DFT results

| crystal | system | theory | remark | result |
|---|---|---|---|---|
| SrTiO₃ perovskite (1 Zn_Ti + 1 O vacancy per 4 f.u.) | minimum-energy configuration among those examined, no residual stress, sp. gr. Cm | r2SCAN+rVV10 | not checked against measurements; its symmetry isn't settled | CN_eff(Ti) 5.5; largest deviation of Ti from its ideal lattice site 0.17 Å; mean Zn–X distance (X = bonded atom) 2.007 Å; shortest Zn–ligand distance 1.949 Å; CN_eff(Zn) 4.4; largest deviation of Zn from its ideal lattice site 0.10 Å |
| beta-gallium oxide | aluminum atom occupying a gallium lattice site (Al_Ga), 1 × 10²⁰ charge-neutral defects per cm³ on tetrahedral gallium sites | r2SCAN + T-matrix and Boltzmann transport | this method missed its lab check | avg. phonon-defect scattering rate (ΔIFC only, f = 1.5 THz) 0.055 ns⁻¹; avg. phonon-defect scattering rate (ΔIFC only, f = 2 THz) 0.22 ns⁻¹; avg. phonon-defect scattering rate (ΔIFC only, f = 3 THz) 1.2 ns⁻¹; avg. phonon-defect scattering rate (ΔIFC only, f = 4 THz) 8.3 ns⁻¹; avg. phonon-defect scattering rate (ΔIFC only, f = 6 THz) 14 ns⁻¹ |
| hydroxylated rutile SnO2(110), with 4.7 terminal OH and 4.7 bridging OH per nm², after adsorbing 4.7 HF per nm² | in-plane supercell area: 1.29 nm2 | r2SCAN+rVV10 | from a provisional projection; sensitive to the slab's thickness | mean ICOHP of the intact Sn–O back bonds before modification, for surface Sn bonded to 1 F of the added atoms -4.54 eV; mean ICOHP per intact Sn–O back bond in the modified surface, surface Sn carrying 1 added F -4.64 eV |
| Ce:HfO₂, tetragonal P42/nmc, 12.5% cation-site substitution, dopants ordered into adjacent cation planes in turn perpendicular to the polar-phase c axis | Hf₂₈Ce₄O₆₄ supercell, cell shape and volume relaxed to zero stress | LDA | the same calculation in r2SCAN+rVV10 missed its lab check; the tetragonal cell is distorted, and is tetragonal only on average | ΔE vs. Pca2_1 23.3 meV per formula unit |
| zinc-blende SiGe | germanium–silicon divacancy (Vac_Ge–Vac_Si), an ordered alloy, charge -2, spin 1, about Cs symmetry, nucleus: Ge with 3 Si at 2.41 to 2.44 Å, 3.41 Å from the atom with the most spin | DD-PBE0 on HSE06 geometries | - | local spin population from Voronoi analysis 0.221 electrons |
| bare (110) face of tungsten | ZrCl4 adsorbed on a full inhibitor layer of butanethiol (bound by BuSH → C4H9* + S* + ½ H2; 2.7 per nm²), less one molecule per cell,, 1.48 nm² periodic slab model | transition-state theory on rev-vdW-DF2//r2SCAN+rVV10 | not checked against measurements; with estimated vibrations | Arrhenius activation energy E_a,des for desorption of the intact molecule, T = 250 °C 2.21 eV; log10 of the molecular desorption rate constant in s⁻¹ at 150 °C -8.6; log10 of the molecular desorption rate constant in s⁻¹ at 250 °C -3.6; log10 of the molecular desorption rate constant in s⁻¹ at 350 °C -0.2 |
| the reaction MoO2(NH2)* → MoO(NH2)* + O* on Mo/N-terminated β-Mo2N(001) | - | harmonic transition-state theory on r2SCAN+rVV10//rev-vdW-DF2 | the same calculation in rev-vdW-DF2 missed its lab check on barriers | decadic logarithm of the forward rate coefficient in s⁻¹ at 200 °C 3.1; decadic logarithm of the forward rate coefficient in s⁻¹ at 300 °C 4.8; decadic logarithm of the forward rate coefficient in s⁻¹ at 400 °C 6.1; log10(k_rev/s⁻¹) at 300 °C, per site at unit coverages 7.3 |
| NbSi₂-on-NbSi₂(101̄2) thermal ALD (Si-terminated starting surface, NbF₅ pulse, then SiHCl₃ pulse, then H₂ pulse) | doses: 10 Pa for 2 s then 100 Pa for 10 s then 100 Pa for 10 s, with 5 s purges | a mean-field microkinetic model on optB88-vdW//rev-vdW-DF2 (worse than guessing on published processes) | this model missed its lab check; some by-products' volatility is assumed; saturation is unsure, as dense layers rebuild the surface; etching; that may be false, as this functional puts deposition too far uphill | net growth per cycle (GPC) of Nb at 400 °C -1.9 atoms/nm²; net growth per cycle (GPC) of Si at 400 °C -3.9 atoms/nm² |
| amorphous In-Ga-Zn oxide (In:Ga:Zn = 1:1:2) | Zn atom (bonded to 4 O at 1.91 to 2.04 Å), defect-free, quenched sample 5 | r2SCAN with semicore states | such values missed their lab check; a learned potential made the glass | ⁶⁷Zn C_Q -13.5 MHz |
| bare anatase TiO2(101) | ordered monolayer of the thiol C8H18S (R-SH → RS* + H*, R = octyl, H* on a surface anion), 2.58 molecules per nm², 1 per cell | r2SCAN+rVV10 on rev-vdW-DF2 geometries | not checked against measurements; protons moved, so the layer isn't quite the equation's product | ΔE_rxn per molecule (vs uncoated surface + gas, negative if favourable) -1.46 eV |
| gaseous RuCp(SiH3)(CO)2 | name: dicarbonyl(cyclopentadienyl)(silyl)ruthenium | ωB97M-V//ωB97X-D3(BJ) | - | ΔE for cation relaxation from the neutral equilibrium structure -0.62 eV |
| first-order saddle point on the gas-phase ligand-exchange pathway from GeH₄ + SiH₃N(CH₃)₂ to GeH₃N(CH₃)₂ + SiH₄ | on the singlet potential energy surface | ωB97X-D3(BJ) | - | imaginary-mode wavenumber (magnitude) 339 cm-1; Ge–Si bond length (additional bond between the reactants) 2.92 Å; Mayer bond index of the additional Ge–Si bond joining the two reactants 0.15; Hirshfeld charge of the first reactant fragment -0.07 e |
| hydrogenated amorphous SiCN with 39 atomic percent hydrogen (simulated as Si₃₆N₂₂C₂₈H₅₄) | one Ar atom | r2SCAN+rVV10 | not checked against measurements; the glass is a bond-switching model; in some cells the top is approximate, as no saddle converged | median permeation barrier over 5 cells (highest point on the lowest-barrier path through the glass, relative to the free gas) 0.60 eV; ZPVE-corrected permeation energy barrier (top of the easiest percolation path through the glass, free gas taken as zero, median over 5 cells) 0.62 eV; activation energy for diffusion, from the most stable site to the top of the easiest path through the glass (median of 5 cells) 0.75 eV; diffusion barrier height ΔE‡ + ΔZPE (highest point of the easiest path through the glass minus the lowest site, median of 5 cells) 0.76 eV |
| bare (1̄11)-oriented monoclinic ZrO₂ surface | ordered monolayer of the phosphonic acid C10H6F17O3P (R-PO(OH)2 → RPO3H* + H*, R = 1H,1H,2H,2H-perfluorodecyl, H* on a surface anion), Γ = 3.38 molecules nm⁻², 3/cell | BEEF-vdW on rev-vdW-DF2 geometries | this kind of calculation missed its lab check; such changes were mostly too negative; protons moved, so the layer isn't quite the equation's product | coating-induced vacuum level shift without band bending 0.60 eV |
| gas-phase ion-pair formation e⁻ + ZrF4(thf) → ZrF3(thf)⁺ + F⁻ + e⁻ | thf: tetrahydrofuran | PBE0-D3(BJ)//ωB97X-D3(BJ) | not checked against measurements | 0 K thermochemical limit for the reaction 8.86 eV |
| N₂ adsorbed on hydroxylated wurtzite ZnO(101̄0), with 3.0 terminal OH, 3.0 bridging OH and 3.0 H₂O per nm² | molecular adsorption, coverage 0.75 nm⁻² | r2SCAN+rVV10 | - | deformation energy of the surface 0.00 eV; ΔE_def of the adsorbate 0.00 eV; interaction energy between the distorted adsorbate and distorted surface -0.18 eV; nonlocal dispersion contribution to the adsorption energy -0.11 eV; adsorption-induced change in zero-point energy 0.01 eV; highest harmonic wavenumber of the adsorbate 2423 cm-1 |